tetragonal intermetallic BaCaMg [No. 107], zinc incorporated on the magnesium sublattice, site fraction 1/9; PBEsol; DOS near E$_F$ (about ±0.4 eV): 1.076 states/eV per atom